[r2SCAN+rVV10] Se vacancy with added 2 F near the interface of amorphous Al2O3 on monolayer WSe2, 1.6 Å into the monolayer WSe2 from interface 1 (remark: one site in one model; includes a wider rearrangement of the stack; not checked against measurements): binding energy (positive if bound) relative to 2 free F atoms (charge 0 before and after) = 9.84 eV, binding energy (positive if bound) relative to 2 free F atoms (charge -1 before and after) = 9.97 eV, binding energy (positive if bound) relative to 2 free F atoms (Fermi level at the VBM of monolayer WSe2) = 9.84 eV, binding energy (positive if bound) relative to 2 free F atoms (Fermi level at mid-gap of monolayer WSe2) = 9.84 eV
[HISS] an O vacancy with added 2 F near the interface of SiO2 on Si0.75Ge0.25(001) strained to Si, 0.3 Å into the Si0.75Ge0.25 from interface 1 (remark: one site in one model; includes a wider rearrangement of the stack; not checked against measurements): binding energy (positive if bound) relative to 2 free F atoms (charge 0 before and after) = 9.91 eV, binding energy (positive if bound) relative to 2 free F atoms (Fermi level at the VBM of Si0.75Ge0.25) = 9.91 eV, binding energy (positive if bound) relative to 2 free F atoms (Fermi level at mid-gap of Si0.75Ge0.25) = 9.91 eV, binding energy (positive if bound) relative to 2 free F atoms (Fermi level at the CBM of Si0.75Ge0.25) = 9.91 eV